{"compound": "AsGa3PSb", "space_group": "Imm2", "method": "LDA", "lowest zone-center optical phonon frequency (negative if imaginary) [cm⁻¹]": 58.75}
{"compound": "Ni2Pd", "space_group": "P-3m1", "method": "MACE-MPA-0 (machine-learned potential)", "lowest zone-center optical phonon frequency (negative if imaginary) [cm⁻¹]": 97.18}
{"compound": "Cd2Pb3S3Te2", "space_group": "R3m", "method": "PET-OMAD-S (machine-learned potential)", "lowest zone-center optical phonon frequency (negative if imaginary) [cm⁻¹]": 32.11}
{"compound": "ordered RuGa0.5Al0.5", "space_group": "P4/mmm", "method": "PBEsol", "lowest zone-center optical phonon frequency (negative if imaginary) [cm⁻¹]": 147.0}
{"compound": "ordered W0.5Mo0.5Si2", "space_group": "C2/m", "method": "SevenNet-0 (machine-learned potential)", "lowest zone-center optical phonon frequency (negative if imaginary) [cm⁻¹]": 78.20}
{"compound": "FeHfTi2", "space_group": "P4/mmm", "method": "PET-OMat-S (machine-learned potential)", "lowest zone-center optical phonon frequency (negative if imaginary) [cm⁻¹]": 125.0}
{"compound": "SrCu2N2", "space_group": "P2/m", "method": "r2SCAN", "lowest zone-center optical phonon frequency (negative if imaginary) [cm⁻¹]": 71.41}
{"compound": "ZrSn3Se8", "space_group": "P-3m1", "method": "PET-MAD-S 1.6+D3(BJ) (machine-learned potential)", "lowest zone-center optical phonon frequency (negative if imaginary) [cm⁻¹]": 58.01}
{"compound": "Co4Fe", "space_group": "I4/mmm", "method": "PBEsol", "lowest zone-center optical phonon frequency (negative if imaginary) [cm⁻¹]": 118.6}
{"compound": "ClCuGaP", "space_group": "R3m", "method": "SevenNet-l3i5+D3(BJ) (machine-learned potential)", "lowest zone-center optical phonon frequency (negative if imaginary) [cm⁻¹]": 57.69}
{"compound": "ordered Hf0.6Zr0.4S1.8Se0.2", "space_group": "Cm", "method": "PET-OMat-S+D3(BJ) (machine-learned potential)", "lowest zone-center optical phonon frequency (negative if imaginary) [cm⁻¹]": 35.07}
{"compound": "InBP2", "space_group": "R3m", "method": "WC", "lowest zone-center optical phonon frequency (negative if imaginary) [cm⁻¹]": 83.10}
{"compound": "CHfNTi", "space_group": "P4/mmm", "method": "PET-OMat-S (machine-learned potential)", "lowest zone-center optical phonon frequency (negative if imaginary) [cm⁻¹]": 224.8}
{"compound": "Na3Pb2", "space_group": "C2/m", "method": "LDA", "lowest zone-center optical phonon frequency (negative if imaginary) [cm⁻¹]": 41.96}
{"compound": "Ta2NbC3", "space_group": "P-3m1", "method": "PET-OMAD-S (machine-learned potential)", "lowest zone-center optical phonon frequency (negative if imaginary) [cm⁻¹]": 88.59}
{"compound": "CoIrSi2", "space_group": "P21", "method": "PBEsol", "lowest zone-center optical phonon frequency (negative if imaginary) [cm⁻¹]": 114.6}
{"compound": "PdSi2Ti", "space_group": "Pmc21", "method": "PBEsol", "lowest zone-center optical phonon frequency (negative if imaginary) [cm⁻¹]": 91.71}
{"compound": "O4ScTa", "space_group": "I41md", "method": "PBEsol", "lowest zone-center optical phonon frequency (negative if imaginary) [cm⁻¹]": 87.08}
{"compound": "Al2NP", "space_group": "R-3m", "method": "PET-OMat-S (machine-learned potential)", "lowest zone-center optical phonon frequency (negative if imaginary) [cm⁻¹]": 207.3}
{"compound": "AlBiW", "space_group": "I4mm", "method": "PET-MAD-S 1.6 (machine-learned potential)", "lowest zone-center optical phonon frequency (negative if imaginary) [cm⁻¹]": 117.4}
{"compound": "InO3Sc", "space_group": "R-3", "method": "PBEsol", "lowest zone-center optical phonon frequency (negative if imaginary) [cm⁻¹]": 138.7}
{"compound": "CGe3Si2", "space_group": "Imm2", "method": "PBE+D3", "lowest zone-center optical phonon frequency (negative if imaginary) [cm⁻¹]": 79.67}
{"compound": "Al3Cu3Ru4", "space_group": "C2/m", "method": "PET-OMat-S (machine-learned potential)", "lowest zone-center optical phonon frequency (negative if imaginary) [cm⁻¹]": 39.95}
{"compound": "Ti2NbCN2", "space_group": "Immm", "method": "PBE", "lowest zone-center optical phonon frequency (negative if imaginary) [cm⁻¹]": 188.8}